{"formula": "cubic SnO2", "sg": "Pa-3, no. 205", "xc": "PBE", "formation enthalpy [eV/atom]": -1.51, "experimental value": "SnO2 (rutile, P42/mnm): formation enthalpy = -138.8 kcal/mol"}